First-principles data

perovskite BaTiO3 with 1 Sr for Ba and 1 Zr for Ti in 8 formula units, one quasi-random cell, stress-free, space group R3m, pseudocubic axes a ≤ b ≤ c by r²SCAN+rVV10 (remark: not checked against measurements; includes local shifts around the defects) → average polar displacement of Ti along a 0.104 Å, average b-axis polar displacement of titanium atoms 0.104 Å, site-averaged Ti polar displacement δ_c 0.104 Å
amorphous InGaZnO4 with a surface OH density of 6.9 nm⁻², band of the bend of OH bonded to Ga and In (the highest in wavenumber of 4 such; one mode per cell) at the reacting site before the step O-H* + O-AlCl2* → (O)2AlCl* + HCl (earlier: AlCl3 monomer binds at O-H and loses Cl as HCl), 1.2 nm² cell by DFT (PBEsol) (remark: not checked against measurements; one small patch, and a learned potential made the glass; other bonds also changed, which the equation doesn't show) → infrared intensity per cell for polarization perpendicular to the surface 3.2 km/mol
bixbyite In2O3 (#206), v(In)–F(O) center, on the In site with 6 O neighbours at a mean 2.19 Å, net spin 2 μB at charge +2 and 1 μB at charge +1 by HSE06 + one-dimensional multiphonon theory (remark: the same atoms are lower as another defect; the carrier changes its orbital on the way; other routes probably dominate; such values missed their lab check badly, and real capture can be far faster) → electron trapping cross-section at 300 K, direct multiphonon mechanism, trap charge +2 before capture 3.1e-16 cm², electron trapping cross-section at 150 K, direct multiphonon mechanism, trap charge +2 before capture 8.3e-17 cm², electron trapping cross-section at 450 K, direct multiphonon mechanism, trap charge +2 before capture 7.9e-16 cm², C_n (300 K, direct multiphonon capture, defect charge q = +2 before capture) 7.7e-09 cm³/s, apparent activation energy for thermally activated electron capture, from σ_n(T) near 300 K, capture at charge +2 0.06 eV
sphalerite-type ZnO with Na and In occupying 8.33% and 8.33% of the cation sublattice, respectively, stress-free, one quasi-random Zn40Na4In4O48 cell by DFT-LDA (remark: not checked against measurements) → a lattice parameter 4.558 Å
hydroxylated α-Al2O3(1-102), with 4.1 terminal OH and 4.1 bridging OH per nm², Cl atom (bonded to Al of the surface; accepting an H bond from O) of reacted HCl (split into Cl (on Al) and H (on O)), coverage 0.82 per nm² by r²SCAN+rVV10 (remark: other products may be lower) → Cl–Al bond length to the surface 2.25 Å, H···A distance as acceptor A in O–H···A 2.08 Å, height relative to the topmost heavy atom of the surface before adsorption 0.5 Å
reaction SiCl* → Cl* + Si* on Ru/Si-terminated CsCl-type RuSi(110) precovered with 14.4 Si per nm², 0.97 nm² cell by r²SCAN+rVV10//rev-vdW-DF2 (remark: the same calculation in rev-vdW-DF2 missed its lab check on clean surfaces' barriers; the surface itself rearranges; an adsorbed state may be short-lived; the barrier may be too high, as the path starts above the reactants' lowest state; the saddle has no imaginary mode on a rigid slab) → transition-state energy relative to the adsorbed reactant 1.32 eV, reverse activation barrier from the separately adsorbed products 1.09 eV
(101) surface of α-cristobalite SiO2 with 4.9 Q³ silanols/nm², band of the Si-O stretch of OH bonded to Hf and Si (one mode per cell) at the reacting site after the step O-Hf(OMe)3* → O-HfH(OMe)2* + H2C=O (earlier: Hf(OMe)4 monomer binds at O-H and loses OMe as MeOH), 1.6 nm² cell by rev-vdW-DF2 (remark: not checked against measurements; the product may have lower forms) → infrared intensity per cell for polarization perpendicular to the surface 60 km/mol
ZrSiO4 (I41/amd), Pd on Si's site by DD-RSH-CAM → lowest value of q among the stable charge states -4 e